YCuSe2 (P2_1/c), (100)-plane biaxial strain: -3%
functional: PET-OMat-S+D3(BJ) (machine-learned potential)
cell volume per atom: 19.6 Å^3/atom